Ir₂MnTa (space group I-4m2) | LDA (remark: not the ground state) | calculated band gap E_g: 0.00 eV
CdHg₃Te₄ (space group R3m) | PBEsol (remark: without LO-TO splitting) | highest phonon wavenumber at q = 0 (without LO–TO splitting): 148 cm⁻¹